DFT-r2SCAN predicts that the (010) surface of monoclinic TiVO4 [P2_1/m, monoclinic] (7.3 Å thick) has a largest spin moment on one atom of 1.362 μB.

DFT (LDA) gives the (10-10) surface of hexagonal Y3PtAl3Ge2 [P-62m, hexagonal] (12.0 Å thick) (remark: doubtful: it includes the strain energy of another functional's geometry) a surface energy of 1.4 J/m2.

PET-OMat-S (machine-learned potential) predicts that FeCo5Zn2 [I4/mmm] has a volume of 12 Å³/atom.

DFT-HSE06 predicts that substitutional Ta on the Hf site (Ta_Hf) in cubic HfIrCu4 [F-43m, cubic] (site fraction 1/4) (remark: doubtful: it includes the strain energy of another functional's geometry) has a substitution energy of 0.6 eV.

MS0 predicts that the (100) surface of tetragonal PbSnSe2 [P4/nmm, tetragonal] (6.5 Å thick) (remark: doubtful: it includes the strain energy of another functional's geometry) has a surface energy of 0.4 J/m2.

revTPSS gives monoclinic Pb2Sn2SSe3 [C2/m, monoclinic] a calculated band gap of 0.0 eV.

LDA (VWN) gives InGa2AlO6 [C2/c] (remark: doubtful) a hole mass (harmonic mean over directions) of 2.134 m_e.

r2SCAN+SOC predicts that a neutral B interstitial defect (B_i) in tetragonal Ba2Mg4In3Ga [P-4m2, tetragonal] (simulation box of 30 atoms) has a density of states within about 0.4 eV of the Fermi level of 0.524 states/eV per atom.

DFT-r2SCAN gives tetragonal Fe2Co5RuGa8 [I4/mmm, tetragonal] a formation energy of -0.2 eV/atom.

DFT-HSE06 gives the (100) surface of Sr3SiCl2 [Immm] (12.2 Å film) a mean distance to the nearest neighbour of 3.021 Å, a distance between the film's outermost nuclei of 9.498 Å and a shortest distance between two atoms of 2.919 Å.

DFT-HSE06 predicts that tetragonal Co2PtNi [P4/mmm, tetragonal] has a largest spin moment on one atom of 2.216 μB.

DFT-PBEsol gives tetragonal Fe6PdPt [P4/mmm, tetragonal] a density of 10.68 g/cm³, a mean distance to the nearest neighbour of 2.585 Å, a mean distance from Pt to its 12 nearest neighbours of 2.599 Å and a mean distance from Pd to its 12 nearest neighbours of 2.594 Å.